r2SCAN gives orthorhombic LiCl·H2O [Cmcm] an elastic constant (C11) of 53.6 GPa, an elastic constant (C12) of 17.3 GPa, an elastic constant (C13) of 19.8 GPa, an elastic constant (C22) of 43.4 GPa, an elastic constant (C23) of 22.3 GPa and an elastic constant (C33) of 55.0 GPa.
r2SCAN gives orthorhombic Zn10Rh2Y [Fmmm] a formation energy of -0.3 eV/atom.